Computed values

[B2GP-PLYP-D3(BJ)//ωB97X-D3(BJ)] gas-phase dissociative ionization e⁻ + AlMeBr2 → AlMeBr⁺ + Br + 2 e⁻ (remark: not checked against measurements): minimum energy thermochemically required for the reaction at 0 K = 11.14 eV
[CCSD(T)//ωB97X-D3(BJ)] gas-phase dissociative electron attachment e⁻ + SiH3(SMe) → SiH2(SMe)⁻ + H (remark: not checked against measurements): minimum energy thermochemically required for the reaction at 0 K = 2.11 eV
[scalar-relativistic r2SCAN] an isolated pair of neutral Ru and Lu atoms, lowest electronic state found, relative to the separate atoms (remark: not checked against measurements): V(r = 0.35 Å) = 10418.3 eV, V(r = 0.4 Å) = 7118.0 eV, V(r = 0.45 Å) = 4973.2 eV, V(r = 0.5 Å) = 3483.8 eV, V(r = 0.6 Å) = 1824.3 eV, V(r = 0.7 Å) = 1028.8 eV
[RPBE] pseudomorphic Rh film on Au(111) (remark: the same calculation in r2SCAN+rVV10 missed its lab check on wetting): film growth energy per atom for ML 1 with unstrained bulk metal as the reference (negative sign = wetting) = 1.06 eV, layer 2 addition energy per atom, relative to the equilibrium bulk metal = 0.07 eV, layer 3 addition energy per atom, relative to the equilibrium bulk metal = 0.20 eV, change in surface energy on adding the first monolayer, relative to the bulk metal = 2.23 J/m^2, binding energy per atom of the first monolayer relative to free atoms (positive = bound) = 3.92 eV, energy per film atom to move the first monolayer from on top of the substrate to just below its top layer = -0.51 eV